First-principles data

simple cubic elemental antimony; SCAN (remark: doubtful); electronic density of states near the Fermi level (within about 0.2 eV): 0.486 states/eV per atom
PdPtNi6 [P4/mmm]; PBEsol; electronic density of states near the Fermi level (within about 0.2 eV): 1.554 states/eV per atom; spin polarization near the Fermi level: -72.22 %; largest atomic spin magnetic moment: 0.790 μ_B
HfZr2CN2 [I4/mmm]; SCAN; electronic density of states near the Fermi level (within about 0.2 eV): 0.240 states/eV per atom
ScNbSe4 [P-6m2]; LDA (VWN); electronic density of states near the Fermi level (within about 0.2 eV): 1.028 states/eV per atom
L12 Cu3Pd, biaxially strained by -1% in the (001) plane; PBEsol; electronic density of states near the Fermi level (within about 0.2 eV): 0.372 states/eV per atom; strain energy per atom: 1.477 meV/atom; mean in-plane stress σ_∥ (positive = tensile): -1.845 GPa
Hf2ZrN2 [R-3m], +1.2% biaxial strain in the (10-10) plane; PBE; electronic density of states near the Fermi level (within about 0.2 eV): 0.383 states/eV per atom; strain energy per atom: 5.297 meV/atom; mean in-plane stress σ_∥ (positive = tensile): 5.010 GPa
ZrNbCN [P4/mmm], +1% biaxial strain in the (001) plane, other dimensions held; r2SCAN+rVV10; electronic density of states near the Fermi level (within about 0.2 eV): 0.358 states/eV per atom; avg. Fermi velocity v_F: 8.016 10⁵ m/s
PdPtSi2 [Pmc2_1], +3.6% equibiaxial strain in (010), other strain components zero; r2SCAN; electronic density of states near the Fermi level (within about 0.2 eV): 0.250 states/eV per atom; strain energy per atom: 41.46 meV/atom; mean in-plane stress σ_∥ (positive = tensile): 11.12 GPa